DFT results

Compound  Space group  Method  Highest polar longitudinal optical phonon frequency [cm-1]
RbVBP₂O₈(OH)  P2₁/c  r²SCAN+U and HSE06  3773